DFT results

amorphous Zr₂₀.₉Ta₆.₆La₅.₆O₆₆.₈; r2SCAN+rVV10 (remark: a learned potential made the glass; this method failed its lab check; its conductivities tend to be low); Allen-Feldman thermal conductivity at 300 K 0.864 W/m-K; thermal diffusivity at 300 K 0.363 mm²/s
amorphous GeAsTe (atomic ratio Ge:As:Te = 27:31:42); r2SCAN+rVV10 (remark: a learned potential made the glass; this method failed its lab check; its conductivities tend to be low); Allen-Feldman thermal conductivity at 300 K 0.142 W/m-K; thermal diffusivity at 300 K 0.109 mm²/s
amorphous Si54K30Na16 oxide; r2SCAN+rVV10 (remark: a learned potential made the glass; the cells have voids; this method failed its lab check; its conductivities tend to be low); Allen-Feldman thermal conductivity at 300 K 0.597 W/m-K; thermal diffusivity at 300 K 0.327 mm²/s
amorphous Hf₁₆.₁Al₁₀.₅Si₈.₄O₆₄.₉; r2SCAN+rVV10 (remark: a learned potential made the glass; this method failed its lab check; its conductivities tend to be low); Allen-Feldman thermal conductivity at 300 K 0.764 W/m-K; thermal diffusivity at 300 K 0.327 mm²/s
amorphous GeAsSe (atomic ratio Ge:As:Se = 42:28:30); r2SCAN+rVV10 (remark: a learned potential made the glass; this method failed its lab check; its conductivities tend to be low); Allen-Feldman thermal conductivity at 300 K 0.216 W/m-K; thermal diffusivity at 300 K 0.141 mm²/s
amorphous SiC₀.₆₁₃ (2.555 g/cm3); r2SCAN+rVV10 (remark: a learned potential made the glass; this method failed its lab check; its conductivities tend to be low); Allen-Feldman thermal conductivity at 300 K 0.957 W/m-K; thermal diffusivity at 300 K 0.495 mm²/s
a-In₀.₅₄Zn₀.₃₄Si₀.₀₆Sn₀.₀₆O₁.₃₉; r2SCAN+rVV10 (remark: a learned potential made the glass; this method failed its lab check; its conductivities tend to be low); Allen-Feldman thermal conductivity at 300 K 0.742 W/m-K; thermal diffusivity at 300 K 0.295 mm²/s
amorphous Si₃₁.₉B₁.₇O₆₆.₄; r2SCAN+rVV10 (remark: a learned potential made the glass; this method failed its lab check; its conductivities tend to be low); Allen-Feldman thermal conductivity at 300 K 0.954 W/m-K; thermal diffusivity at 300 K 0.578 mm²/s